Calculations on MgCd2Zn3S6 (P3m1) (P3m1 order with 14% unlike pairs) with GGA-PBEsol yield a calculated electronic band gap of 1.4 eV. Calculations on Zn3BeTeS3 (Imm2) (Cm ordering, 42% unlike pairs) with r²SCAN yield a calculated electronic band gap of 1.7 eV. Calculations on Zn3Cd2S2Te3 (R3m) with PET-OMat-S+D3(BJ) (machine-learned potential) (remark: without LO-TO splitting) yield a highest optical phonon frequency at Γ of 311 1/cm. With PET-OMAD-S (machine-learned potential), we obtain for Co3NiSi8 (Cmmm) (-2.4% equibiaxial strain in (001)) a volume of 12 Å3/atom. Calculations on In3NiMn2 (P4/mmm) with vdW-DF-cx yield an electronic DOS in a window of about ±0.2 eV centered on the Fermi energy of 0.656 states/eV per atom, a spin polarization around the Fermi energy of -15.36 % and a maximum atom-resolved spin moment of 3.016 μB. Calculations on RhYH6 (R-3m) (-1% uniaxial deformation along [0001]) with PBE0 yield a calculated electronic band gap of 2.6 eV. With HSE, we obtain for InScTeS5 (P1) (with the lattice vectors of InGaTeS5) a calculated lowest direct band-gap energy E_dir of 2.388 eV and a hole effective mass (harmonic mean over directions) of 1.771 mₑ. With r²SCAN+D3(BJ), we obtain for VAs2 (I4/mmm) a volume of 15 Å3/atom. Calculations on ordered Ge0.25Si0.75 (P-4m2) with GGA-PBEsol yield a volume of 21 Å3/atom. With RPA@r²SCAN, we obtain for MoTi3Ge2 (P-3m1) an E_form of -0.5 eV atom⁻¹. With HISS, we obtain for CoRu7 (Fm-3m) a calculated electronic band gap of 0.0 eV. With GGA-PBEsol, we obtain for InPt2Y2 (P4/mbm) (-1.5% equibiaxial strain in (001)) a volume of 21 Å3/atom. With v2-sregTM, we obtain for C8H6N2O2Te4 (P-1) an electronic DOS in a window of about ±0.4 eV centered on the Fermi energy of 0.092 states/eV per atom. Calculations on FeBi2TiO6 (R-3) (+1.5% equibiaxial strain in (0001)) with r²SCAN yield a maximum atom-resolved spin moment of 3.665 μB, an E_strained − E_unstrained of 4.797 meV atom⁻¹ and a half-trace of the in-plane stress tensor (compression negative) of 4.380 GPa. With r²SCAN, we obtain for Mg2Cd3Se3Te2 (R3m) (-4.5% biaxial strain in the (10-10) plane) a lattice parameter a of 4.532 Å, a cell parameter along the c axis of 51.52 Å, a calculated density of 5.021 g/cm^3, a mean nearest-neighbour distance of 2.617 Å, a shortest Mg–neighbor distance in the first coordination shell of 2.517 Å and a longest Mg–neighbour distance in the first coordination sphere of 2.723 Å. Calculations on TiCoNi2Ge2 (P4mm) with HSE (remark: doubtful: the cell is unstable against strain in DFT) yield an elastic tensor component C11 of -78.60 GPa, an elastic tensor component C12 of 333.0 GPa, an elastic tensor component C13 of 102.5 GPa, an elastic tensor component C33 of 267.4 GPa and an elastic tensor component C44 of 48.60 GPa.